Simulation summary

When CO₂-adsorbed hydroxylated bixbyite Y₂O₃ (111) surface, 3.1 bridging OH groups/nm² (non-dissociative adsorption, θ = 0.52 nm⁻²) is calculated with r2SCAN+rVV10, the shortest bond from adsorbate C to surface Y is 2.71 Å, the shortest bond from adsorbate O to surface Y is 2.37 Å, the shortest bond from adsorbate C to surface O is 1.36 Å and the largest change in C-O bond length on adsorption is 0.106 Å.